amorphous InGaZnO4, O atom (bonded to 1 In, 1 Ga and 1 Zn at 1.82 to 2.17 Å), undefected host, quenched structure no. 3 by HSE06 on r2SCAN geometries (remark: such values missed their lab check; a learned potential made the glass) → ¹⁷O NMR quadrupolar coupling parameter C_Q 4.71 MHz